Computed values

Formula; Space group; Theory; Magnetization M [μB per atom]
Zr6CuIn2; P-62m; DFT-r2SCAN; 0.00